First-principles data

Calculations on PdCuZnAl (P4mm) with PET-OMat-S (machine-learned potential) yield a ΔHf of -0.45 eV atom⁻¹.

Calculations on NaSbTe2 (R3m) with PET-MAD-S 1.6 (machine-learned potential) yield an elastic stiffness coefficient c44 of 6.93 GPa, a polycrystalline Poisson's ratio ν (Hill average) of 0.315, a longitudinal acoustic velocity (polycrystalline average) of 2.893 km/s, an isotropic aggregate VS of 1.504 km/s and a ΘD (elastic) of 157.3 K.

With GGA-PBEsol, we obtain for RhSc2AlS6 (R-3) (remark: doubtful) a total (electronic + ionic) dielectric constant of 22.1.

Calculations on Cs2KYCl6 (Fm-3m) with HSE yield a calculated bandgap of 6.54 eV.

With r²SCAN, we obtain for In4Al2PBi5 (P3m1) (with the lattice vectors of In4Al2PSb5) (remark: without LO-TO splitting) a highest Γ-point phonon frequency of 326 cm-1.

With PET-OMAD-S (machine-learned potential), we obtain for In3Al4As7 (R3m) a bulk modulus B of 61 GPa.

Calculations on Mg2Ta2O7 (C2/m) with GGA-PBEsol yield a bulk modulus B of 107 GPa.

Calculations on SrRh2Zn (R-3m) with optPBE-vdW yield a directionally averaged resistivity–mean free path product of 25.70 10⁻¹⁶ Ω m², a ρλ figure of merit for basal-plane transport of 17.91 10⁻¹⁶ Ω m², a ρ0 × λ (∥ c) of 197.1 10⁻¹⁶ Ω m² and a polycrystalline Poisson's ratio ν (Hill average) of 0.324.

Calculations on Al3PAs2 (P63mc) (-1% uniaxial strain along [1-100]) with r²SCAN yield a lowest optical-branch frequency at the BZ center (negative for an imaginary mode) of 48.35 cm-1, a mean κ_lat (T = 300 K) of 54.47 W m⁻¹ K⁻¹, a lattice thermal conductivity perpendicular to the c axis at 300 K of 62.23 W m⁻¹ K⁻¹, a c-axis lattice thermal conductivity at 300 K of 38.95 W m⁻¹ K⁻¹ and a directionally averaged lattice thermal conductivity at 300 K without isotope scattering of 54.47 W m⁻¹ K⁻¹.

With r²SCAN, we obtain for GaAl2P2Sb (Imm2) a cell volume per atom of 23.1 A^3/atom.

With vdW-DF3-opt2, we obtain for Cs2PtH2 (I4/mmm) a highest Gamma-point phonon wavenumber of the calculated cell of 1934 cm-1.

With GGA-PBEsol, we obtain for MgRhAgGa (F-43m) an elastic stiffness coefficient c44 of 68.54 GPa, a direction-averaged Drude plasma frequency of 6.950 eV, a directionally averaged resistivity–mean free path product of 8.413 10⁻¹⁶ Ω m² and a polycrystalline Poisson's ratio ν (Hill average) of 0.392.

Calculations on Zr2NiSb (Amm2) with MACE-MPA-0 (machine-learned potential) yield a ΔHf of -0.58 eV atom⁻¹.

Calculations on BaPdZn2 (R-3m) with HSE yield an average DOS within approximately ±0.2 eV of the Fermi level of 0.522 states/eV per atom and an avg. Fermi velocity vF of 5.820 10⁵ m/s.

With HSE, we obtain for Ir3PtGa4 (P4/mmm) a cell volume per atom of 14.1 A^3/atom.

With vdW-DF-cx, we obtain for Nb3Te4 (P63/m) an average DOS within approximately ±0.4 eV of the Fermi level of 0.438 states/eV per atom.